yttrium titanium germanide (YTiGe) (space group P4/nmm, no. 129), (100) slab, 6.0-Å-thick slab | DFT-PBEsol | surface energy per unit area: 1.76 J/m2